Computed values

When Y4C2P in Cmcm is calculated with DFT (r2SCAN), the mean Bader atomic volume of yttrium is 16.1 Å^3, the mean Bader atomic volume of carbon is 21.3 Å^3 and the mean Bader atomic volume of phosphorus is 31.6 Å^3. We ran DFT (r2SCAN) on LaPuN2I in P21/m and found that its mean Bader atomic volume of lanthanum is 22.1 Å^3, its mean Bader atomic volume of plutonium is 20.6 Å^3, its mean Bader atomic volume of nitrogen is 15.7 Å^3 and its mean Bader atomic volume of iodine is 48.1 Å^3. We ran DFT (r2SCAN) on Lu15ZrO24 in C2 and found that its mean Bader atomic volume of lutetium is 12.4 Å^3, its mean Bader atomic volume of zirconium is 11.4 Å^3 and its mean Bader atomic volume of oxygen is 14.9 Å^3. When GaPd6La2Si in Pmmn is calculated with DFT (r2SCAN), the mean Bader atomic volume of lanthanum is 22.0 Å^3, the mean Bader atomic volume of palladium is 20.9 Å^3, the mean Bader atomic volume of gallium is 15.6 Å^3 and the mean Bader atomic volume of silicon is 13.5 Å^3. We ran DFT (r2SCAN) on Al2Cu4Zr in P2_1/m and found that its mean Bader atomic volume of zirconium is 14.4 Å^3, its mean Bader atomic volume of copper is 16.6 Å^3 and its mean Bader atomic volume of aluminum is 8.8 Å^3. We ran r2SCAN+U on CoKF6 in R-3m and found that its mean Bader atomic volume of potassium is 18.5 Å^3, its mean Bader atomic volume of cobalt is 5.7 Å^3 and its mean Bader atomic volume of fluorine is 14.3 Å^3. We ran DFT (r2SCAN) on Al5NiSc3 in P-62m and found that its mean Bader atomic volume of scandium is 12.1 Å^3, its mean Bader atomic volume of nickel is 26.0 Å^3 and its mean Bader atomic volume of aluminum is 19.2 Å^3. We ran DFT (r2SCAN) on Pt7Pd2La3 in R-3m and found that its mean Bader atomic volume of lanthanum is 19.9 Å^3, its mean Bader atomic volume of palladium is 17.1 Å^3 and its mean Bader atomic volume of platinum is 19.7 Å^3. When Bi2GaY5 in Pnma is calculated with r2SCAN+rVV10, the mean Bader atomic volume of yttrium is 20.3 Å^3, the mean Bader atomic volume of gallium is 37.6 Å^3 and the mean Bader atomic volume of bismuth is 43.4 Å^3. We ran r2SCAN+rVV10 on NaAuH3 in P-1 and found that its mean Bader atomic volume of sodium is 9.4 Å^3, its mean Bader atomic volume of gold is 29.2 Å^3 and its mean Bader atomic volume of hydrogen is 9.0 Å^3. When Ag2Sc3 in P4/mmm is calculated with DFT (r2SCAN), the mean Bader atomic volume of scandium is 15.5 Å^3 and the mean Bader atomic volume of silver is 28.4 Å^3. We ran r2SCAN+rVV10 on Tl2PtRh2Se6 in C2/m and found that its mean Bader atomic volume of thallium is 29.6 Å^3, its mean Bader atomic volume of platinum is 17.9 Å^3, its mean Bader atomic volume of rhodium is 15.7 Å^3 and its mean Bader atomic volume of selenium is 25.5 Å^3. When Sr3Mg3Al8 in Immm is calculated with DFT (r2SCAN), the mean Bader atomic volume of strontium is 19.9 Å^3, the mean Bader atomic volume of magnesium is 13.2 Å^3 and the mean Bader atomic volume of aluminum is 28.8 Å^3. We ran DFT (r2SCAN) on Ga3Sc2 in Cmcm and found that its mean Bader atomic volume of scandium is 12.6 Å^3 and its mean Bader atomic volume of gallium is 22.1 Å^3. We ran DFT (r2SCAN) on AuRhLa2C in P4/mmm and found that its mean Bader atomic volume of lanthanum is 21.9 Å^3, its mean Bader atomic volume of rhodium is 23.1 Å^3, its mean Bader atomic volume of gold is 31.7 Å^3 and its mean Bader atomic volume of carbon is 12.5 Å^3. We ran r2SCAN+rVV10 on ZrCe2K3Se6 in C2/m and found that its mean Bader atomic volume of potassium is 21.4 Å^3, its mean Bader atomic volume of cerium is 21.4 Å^3, its mean Bader atomic volume of zirconium is 15.6 Å^3 and its mean Bader atomic volume of selenium is 38.2 Å^3. When AgCu3 in P2_1/m is calculated with DFT (r2SCAN), the mean Bader atomic volume of copper is 12.1 Å^3 and the mean Bader atomic volume of silver is 15.6 Å^3. When Au2Cu5Rh in I4/mmm is calculated with DFT (r2SCAN), the mean Bader atomic volume of rhodium is 15.9 Å^3, the mean Bader atomic volume of copper is 11.2 Å^3 and the mean Bader atomic volume of gold is 17.4 Å^3. We ran r2SCAN+rVV10 on Bi3Te4 in C2/m and found that its mean Bader atomic volume of bismuth is 28.3 Å^3 and its mean Bader atomic volume of tellurium is 42.9 Å^3. When ZrHf12N7 in R-3 is calculated with DFT (r2SCAN), the mean Bader atomic volume of hafnium is 17.3 Å^3, the mean Bader atomic volume of zirconium is 11.2 Å^3 and the mean Bader atomic volume of nitrogen is 11.9 Å^3. We ran DFT (r2SCAN) on Zn15Zr2Mg2 in R-3m and found that its mean Bader atomic volume of magnesium is 5.9 Å^3, its mean Bader atomic volume of zirconium is 17.7 Å^3 and its mean Bader atomic volume of zinc is 16.1 Å^3. When GaSr3P3 in Cmce is calculated with r2SCAN+rVV10, the mean Bader atomic volume of strontium is 20.1 Å^3, the mean Bader atomic volume of gallium is 13.8 Å^3 and the mean Bader atomic volume of phosphorus is 36.9 Å^3. When Mn3TeO8 in Cmc2_1 is calculated with r2SCAN+U, the mean Bader atomic volume of manganese is 7.7 Å^3, the mean Bader atomic volume of tellurium is 8.7 Å^3 and the mean Bader atomic volume of oxygen is 13.3 Å^3. When OsRb3H7 in Fmm2 is calculated with DFT (r2SCAN), the mean Bader atomic volume of rubidium is 27.6 Å^3, the mean Bader atomic volume of osmium is 19.6 Å^3 and the mean Bader atomic volume of hydrogen is 9.6 Å^3. We ran DFT (r2SCAN) on In2CuSc3 in P4/mmm and found that its mean Bader atomic volume of scandium is 12.9 Å^3, its mean Bader atomic volume of copper is 23.1 Å^3 and its mean Bader atomic volume of indium is 30.8 Å^3. When ZnPd2Zr3 in P4/mmm is calculated with DFT (r2SCAN), the mean Bader atomic volume of zirconium is 15.4 Å^3, the mean Bader atomic volume of palladium is 22.7 Å^3 and the mean Bader atomic volume of zinc is 19.3 Å^3. We ran r2SCAN+rVV10 on GaRhSrBa in R3m and found that its mean Bader atomic volume of barium is 40.4 Å^3, its mean Bader atomic volume of strontium is 41.8 Å^3, its mean Bader atomic volume of rhodium is 32.0 Å^3 and its mean Bader atomic volume of gallium is 23.3 Å^3. We ran r2SCAN+U+rVV10 on Na2MnGeBr6 in R3 and found that its mean Bader atomic volume of sodium is 9.5 Å^3, its mean Bader atomic volume of manganese is 12.5 Å^3, its mean Bader atomic volume of germanium is 17.9 Å^3 and its mean Bader atomic volume of bromine is 37.7 Å^3. We ran DFT (r2SCAN) on SnInF5 in Immm and found that its mean Bader atomic volume of indium is 11.2 Å^3, its mean Bader atomic volume of tin is 21.2 Å^3 and its mean Bader atomic volume of fluorine is 17.4 Å^3. When MnNiMg30O32 in P4/mmm is calculated with r2SCAN+U, the mean Bader atomic volume of magnesium is 4.5 Å^3, the mean Bader atomic volume of nickel is 8.7 Å^3, the mean Bader atomic volume of manganese is 8.9 Å^3 and the mean Bader atomic volume of oxygen is 14.0 Å^3. When Pd8MnV2 in C2/m is calculated with DFT (r2SCAN), the mean Bader atomic volume of vanadium is 10.1 Å^3, the mean Bader atomic volume of manganese is 11.0 Å^3 and the mean Bader atomic volume of palladium is 16.3 Å^3. We ran r2SCAN+U on α-PbO2-type manganese(II) fluoride and found that its mean Bader atomic volume of manganese is 10.1 Å^3 and its mean Bader atomic volume of fluorine is 14.3 Å^3.